Simulation summary

| crystal | symmetry | system | functional | remark | result |
|---|---|---|---|---|---|
| β-Si3N4(0001) covered with NH2 (6.0 nm⁻²) and NH (6.0 nm⁻²) | - | band of the Si-N stretch of NH2 bonded to Si (mixed with the motion of the slab's own bonds; 3 modes per cell) at the reacting site after the step N-H* + Hf(MeCp)2Me(OMe) → N-Hf(MeCp)2(OMe)* + CH4, computational cell 1.5 nm² in area | PBEsol | such values missed their lab check in r2SCAN+rVV10; the product may have lower forms | harmonic wavenumber (intensity-weighted mean) 841 cm-1 |
| vitreous GeS2 | - | one NH3 molecule, in the limiting constriction of one cell, whose centre lies 2.67 Å from the nearest atom of the undistorted network, shortest contact 2.60 Å for H···S | PBE0-D3(BJ) on r2SCAN+rVV10 geometries | not checked against measurements; a learned potential made the glass; one of the path's saddles is unconfirmed, so the barrier may be too low; a lower path may be missing | barrier to permeation (highest point of the easiest path through the glass, relative to the free gas) -0.08 eV; barrier to diffusion (highest point of the easiest path through the glass, relative to the lowest site) 1.29 eV |
| ZrSiO4 | I41/amd | Y on Zr's site, net spin 2 μB at charge +1 and 1 μB at charge 0 | DD-r2SCAN | such values missed their lab check | effective phonon energy (charge +1, along the +1/0 configuration coordinate) 37 meV; relaxation energy (charge 0, from the geometry of charge +1) 1.46 eV; Huang Rhys factor (charge 0, from the geometry of charge +1) 30; effective phonon energy (charge 0, along the +1/0 configuration coordinate) 43 meV; emission width at 0 K (electron capture at charge +1) 0.65 eV |
| HI adsorbed on Si-terminated IrSi(011) (axes b < a < c) precovered with 8.9 I per nm² | - | 1.57 nm² cell | rev-vdW-DF2 | - | net Bader charge on the adsorbate -0.03 e; work function change on adsorption 0.09 eV; highest harmonic wavenumber of the adsorbate 1960 cm-1 |
| CdTe (F-43m) with Sb on 6.25% of the Te sites (9.0×10²⁰ cm⁻³) | - | periodic array of neutral dopants, at the undoped r2SCAN+rVV10 lattice, site symmetry -43m | r2SCAN | not checked against measurements | mean nearest-neighbor distance of Sb 2.748 Å; displacement of Sb from the lattice site 0.00 Å; mean nearest-neighbor distance of the replaced atom in the undoped host 2.822 Å |
| SiO2(101) (α-cristobalite, 4.9 single silanols/nm²) | - | band of the Hf-N stretch of N bonded to two C and Hf (mixed with the skeletal bend at N bonded to two C and Hf; the lower in wavenumber of 2 such; one mode per cell) at the reacting site before the step O-Hf(C5H5)(NMe2)2* → O-HfH(C5H5)(NMe2)* + MeN=CH2 (earlier: HfCp(NMe2)3 binds at O-H and loses NMe2 as HNMe2), computational cell 1.6 nm² in area | PBEsol | - | mean length of the stretching bonds 2.143 Å |
| zinc-blende indium(III) phosphide | - | titanium at an interstitial site, in the lowest-energy configuration along its migration path | r2SCAN | this method missed its lab check | relaxation volume (charge +4, Fermi level at the valence band top) 30.4 Å³; relaxation volume (charge +4, Fermi level at the conduction band bottom) 85.1 Å³ |
| CHCHCH on nickel-terminated δ-Ni2Si(100) (axes b < a < c) with a pre-existing silicon coverage of 15.3 atoms per nm² | - | slab area 1.05 × 10⁻¹⁴ cm² per cell | r2SCAN+rVV10//rev-vdW-DF2 | the same calculation in rev-vdW-DF2 missed its lab check on clean surfaces | formation energy (against CH4(g) and H2(g)) 3.32 eV; change in adsorption energy from the clean surface (positive if weaker) -0.05 eV |
| HCl-dosed m-WO3(001), initially clean, at an uptake of 0.9 HCl nm⁻² | - | periodic surface cell, 1.08 nm² in area | rev-vdW-DF2//r2SCAN+rVV10 | - | shift of the vacuum level from the unmodified surface (against the potential deep in the slab) 0.17 eV |
| perovskite superlattice with SrZrO3 and BaZrO3 layered parallel to the (110) plane | - | P42/nmc phase, 1/1 cation-layer periodicity, no external stress | DD-PBE0 on r2SCAN+rVV10 geometries | not checked against measurements | calculated band gap 5.33 eV |
| a-InGaZnO (In:Ga:Zn = 4:1:1) | - | O atom (bonded to 4 In; 2.92 Å from the defect) at an O vacancy with one H 2.6 Å away (charge -1; as H on metal; the missing O was bonded to 3 In and 1 Zn; the metals nearest to the vacant site are Ga at 1.7 Å, In at 1.7 Å, In at 2.5 Å, In at 2.9 Å and Zn at 3.2 Å) | LAK on r2SCAN geometries | such values missed their lab check; a learned potential made the glass; metals trap two of the electrons, and in HSE06 such forms are almost never as stable as charge +1 | quadrupole coupling C_Q of ¹⁷O 1.69 MHz |
| clean Ru(0001) | - | ordered monolayer of the phosphonic acid C18H39O3P (R-PO(OH)2 → RPO3* + H2, R = octadecyl), coverage 3.17 molecules nm⁻², 1 per surface cell | rev-vdW-DF2 | this kind of calculation missed its lab check; such tilts were far too large | tilt of the tails from the surface normal 57 degrees |